{"compound": "indium sulfide InS", "space_group": "P-6m2", "system": "sheet, 4L", "measured": "bulk InS (β, orthorhombic): smallest direct gap = 2.58 eV", "method": "HSE06+D3(BJ)", "calculated minimum direct band gap [eV]": 1.910}